We ran DFT-LDA on Ni6Si4Zr [P-6m2] and found that its density of states within about 0.4 eV of the Fermi energy is 0.489 states/eV per atom.

When CdZn3Se2Te2 [R3m] (+0.75% uniaxial strain along [11-20]) is calculated with WC, the elastic strain energy is 0.214 meV per atom and the uniaxial stress σ (positive in tension) is 0.351 GPa.